Computed values

WMoN (space group Imma), (110) surface, 5.9 Å film by GGA-PBEsol => mean distance to the closest neighbouring atom 1.996 Å, z$_{max}$ − z$_{min}$ of the slab's atomic positions 4.870 Å, minimum interatomic distance 1.911 Å
rutile SnO$_2$, (100) facet, d$_{slab}$ = 9.5 Å by GGA-PBEsol => mean distance to the closest neighbouring atom 2.033 Å, z$_{max}$ − z$_{min}$ of the slab's atomic positions 9.276 Å, minimum interatomic distance 2.005 Å
TaWSe4 (space group C2/m), sheet, 2 layers by PBE+D3(BJ) => mean distance to the closest neighbouring atom 2.554 Å, geometric thickness (center to center of the outermost atoms) 9.748 Å, average layer-to-layer distance 6.335 Å
ZrVMnOs (space group F$\bar{4}$3m), (110) facet, d$_{slab}$ = 4.4 Å by GGA-PBE (remark: doubtful) => mean distance to the closest neighbouring atom 2.425 Å, z$_{max}$ − z$_{min}$ of the slab's atomic positions 2.749 Å, minimum interatomic distance 2.335 Å
In2O3 (space group Pbcn), (010) surface, 8.3 Å film by GGA-PBEsol => mean distance to the closest neighbouring atom 2.108 Å, z$_{max}$ − z$_{min}$ of the slab's atomic positions 7.759 Å, minimum interatomic distance 2.022 Å
Ta$_2$Sn$_2$Se$_7$S, nanosheet by GGA-PBEsol => mean distance to the closest neighbouring atom 2.567 Å, geometric thickness (center to center of the outermost atoms) 3.173 Å, cell parameter a 7.188 Å, unit cell dimension b 13.44 Å, average nearest-neighbor distance around S (CN = 3) 2.548 Å, average nearest-neighbor distance around Se (CN = 3) 2.670 Å
TaNb$_2$Se$_6$ (space group C2/m), nanosheet, layer count 2 by PBE+D3(BJ) => mean distance to the closest neighbouring atom 2.563 Å, geometric thickness (center to center of the outermost atoms) 9.660 Å, average layer-to-layer distance 6.133 Å
gamma-SnF2 (space group P41212), (001) surface, 10.3 Å film by GGA-PBEsol => mean distance to the closest neighbouring atom 2.089 Å, z$_{max}$ − z$_{min}$ of the slab's atomic positions 8.089 Å, minimum interatomic distance 2.061 Å
SnPtS$_4$ (space group P2/m), nanosheet, layer count 4 by PBE+D3(BJ) => mean distance to the closest neighbouring atom 2.427 Å, geometric thickness (center to center of the outermost atoms) 18.70 Å, average layer-to-layer distance 5.297 Å
Li$_2$TaNbO$_6$ (space group R$\bar{3}$), (11$\bar{2}$0) facet, d$_{slab}$ = 10.3 Å by GGA-PBEsol => mean distance to the closest neighbouring atom 1.889 Å, z$_{max}$ − z$_{min}$ of the slab's atomic positions 9.749 Å, minimum interatomic distance 1.768 Å
Co$_2$NiSi$_6$ (space group Immm), (100) facet, d$_{slab}$ = 5.7 Å by GGA-PBE => mean distance to the closest neighbouring atom 2.307 Å, z$_{max}$ − z$_{min}$ of the slab's atomic positions 3.815 Å, minimum interatomic distance 2.294 Å
fluorite-type CoSi$_2$ (space group Fm$\bar{3}$m), (111) facet, d$_{slab}$ = 6.2 Å by GGA-PBE => mean distance to the closest neighbouring atom 2.296 Å, z$_{max}$ − z$_{min}$ of the slab's atomic positions 4.425 Å, minimum interatomic distance 2.286 Å
TiAu, (110)-oriented film, about 7 Å thick, with palladium in place of the outermost gold by GGA-PBEsol => mean distance to the closest neighbouring atom 2.609 Å, geometric thickness (center to center of the outermost atoms) 5.614 Å, nearest-neighbour distance from a substitution site to the rest of the slab 2.534 Å
rock-salt SnSe (space group Fm$\bar{3}$m), (110) facet, d$_{slab}$ = 19.2 Å by GGA-PBEsol => mean distance to the closest neighbouring atom 2.865 Å, z$_{max}$ − z$_{min}$ of the slab's atomic positions 16.61 Å, minimum interatomic distance 2.804 Å
Hf2TiN3 (space group Immm), (001) surface, 14.0 Å film by GGA-PBEsol => mean distance to the closest neighbouring atom 2.148 Å, z$_{max}$ − z$_{min}$ of the slab's atomic positions 12.33 Å, minimum interatomic distance 2.046 Å
MnNi$_4$ (space group I4/mmm), (110) facet, d$_{slab}$ = 5.1 Å by GGA-PBEsol (remark: doubtful) => mean distance to the closest neighbouring atom 2.383 Å, z$_{max}$ − z$_{min}$ of the slab's atomic positions 3.383 Å, minimum interatomic distance 2.331 Å
NbMoS$_4$ (space group C2/m), nanosheet, 1 monolayer by PBE+D3(BJ) => mean distance to the closest neighbouring atom 2.422 Å, geometric thickness (center to center of the outermost atoms) 3.140 Å, cell parameter a 3.244 Å, unit cell dimension b 5.622 Å
GeSSe (space group P3m1), sheet, 2 layers by PBE+D3(BJ) => mean distance to the closest neighbouring atom 2.478 Å, geometric thickness (center to center of the outermost atoms) 8.755 Å, average layer-to-layer distance 5.847 Å
Sn$_3$CGe$_2$ (space group P3m1), (11$\bar{2}$0) facet, d$_{slab}$ = 4.1 Å by GGA-PBEsol => mean distance to the closest neighbouring atom 2.354 Å, z$_{max}$ − z$_{min}$ of the slab's atomic positions 3.192 Å, minimum interatomic distance 2.074 Å
chalcopyrite ZnSnP2 (space group I-42d), (110) surface, 3.9 Å film by LDA => mean distance to the closest neighbouring atom 2.333 Å, z$_{max}$ − z$_{min}$ of the slab's atomic positions 2.535 Å, minimum interatomic distance 2.278 Å
BaSrCuO3 (space group Imm2), (010) surface, 4.0 Å film by GGA-PBEsol => mean distance to the closest neighbouring atom 2.089 Å, z$_{max}$ − z$_{min}$ of the slab's atomic positions 2.890 Å, minimum interatomic distance 1.860 Å
YAgIn (space group I4mm), (110) facet, d$_{slab}$ = 9.9 Å by GGA-PBE => mean distance to the closest neighbouring atom 2.998 Å, z$_{max}$ − z$_{min}$ of the slab's atomic positions 7.596 Å, minimum interatomic distance 2.926 Å
Heusler LiPd2Ge (space group Fm-3m), (110) surface, 6.4 Å film by r²SCAN => mean distance to the closest neighbouring atom 2.531 Å, z$_{max}$ − z$_{min}$ of the slab's atomic positions 5.115 Å, minimum interatomic distance 2.419 Å
Ni2Cu (space group P-3m1), (11-20) surface, 6.3 Å film by GGA-PBE => mean distance to the closest neighbouring atom 2.417 Å, z$_{max}$ − z$_{min}$ of the slab's atomic positions 5.018 Å, minimum interatomic distance 2.378 Å